Simulation summary

With r²SCAN on HSE06 geometries, we obtain for a defect pair of Be at the Ga position and a vacant As site in ZB GaAs (+1 charge state, S = 1/2, symmetry close to Cs) (remark: this charge is never the stable one) a sum of As atomic spin populations of 0.26 electrons, a sum of Be atomic spin populations of 0.03 electrons and a sum of Ga atomic spin populations of 0.70 electrons.
With HSE06-D3(BJ)//r²SCAN+rVV10, we obtain for the reaction I* + H* → HI(g) (recombinative desorption) at the two atoms of one dimer (Si-I and Si-H) on otherwise saturated Cl/Si(001)-(2×1) surface (in-plane supercell area of 2.36 nm²) (remark: its k-points omit Γ, so the gap may be too wide) a calculated thin-slab band gap with surface states for the starting surface of 2.29 eV, an ε_HOMO of the starting slab relative to the vacuum level of -6.62 eV, a vacuum-referenced LUMO level of the slab prior to the reaction of -4.33 eV, a calculated thin-slab band gap with surface states for the product surface after any gaseous product has desorbed of 1.55 eV, a vacuum-aligned highest occupied eigenvalue of the slab in the final state without any gas-phase product of -6.30 eV and a vacuum-aligned lowest empty level of the slab after reaction and purge of any gaseous product of -4.75 eV.
Calculations on Ba,Mo-codoped polar orthorhombic HfO₂ (Pca2₁) with 6.25% Ba and 6.25% Mo on the cation sites (σ = 0, one Hf₂₈Ba₂Mo₂O₆₄ SQS supercell, coherent polarization reversal with polar/spacer layer exchange) with DFT (r2SCAN) (remark: the same calculation in r2SCAN+rVV10 missed its lab check; real films switch at far lower fields) yield an intrinsic coercive field for forward switching, from the steepest slope of the energy path of 3.4 MV/cm and an Ec (intrinsic, max. path slope, backward) of 6.5 MV/cm.
With DFT (PBEsol), we obtain for In2O3 in Ia-3 (bixbyite-type structure, in shear on (011) along [100], other stresses relaxed) a Cauchy shear stress at 21% shear strain of 11.3 GPa, a Cauchy shear stress at 22.8% shear strain of 11.8 GPa, a Cauchy shear stress at 24.5% shear strain of 12.1 GPa, a Cauchy shear stress at 26.2% shear strain of 12.0 GPa and a Cauchy shear stress at 28% shear strain of 11.6 GPa.